Simulation summary

ωB97X-D3(BJ) predicts that the transition state for the gas-phase protolysis reaction AlH(CH3)Cl + HCl → AlHCl2 + CH4 (singlet path) has a r_Al–C (breaking bond) of 2.02 Å, an order of the breaking aluminum-carbon bond from Mayer analysis of 0.84, a r_H–Cl (breaking bond) of 1.43 Å, an order of the breaking hydrogen-chlorine bond from Mayer analysis of 0.62, a bond-forming Al···Cl distance of 2.41 Å and a Mayer bond order between the bond-forming Al and Cl atoms of 0.52.
ωB97X-D3(BJ) predicts that the product complex of the gas-phase ligand exchange Ni(CH2CHCH2)Cp + Al(N(CH3)2)3 → Ni(N(CH3)2)Cp + Al(CH2CHCH2)(N(CH3)2)2 (singlet) has an Al-C bond distance (bond that forms during the reaction) of 1.98 Å and a Mayer bond order (MBO) of the Al–C bond created during the reaction of 1.12.